Formula, Symmetry, System, Functional, Result
wurtzite ZnSe, P63mc, -3% biaxial strain in the (10-10) plane, WC, E(ε) − E(0) 13.53 meV/atom; average in-plane stress (tensile positive) -3.211 GPa
ZrS3, P21/m, "+2% uniaxial strain along [100], other dimensions held", PET-OMat-S+D3(BJ) (machine-learned potential), E(ε) − E(0) 2.728 meV/atom; stress along the uniaxial loading direction (positive for tension) 2.089 GPa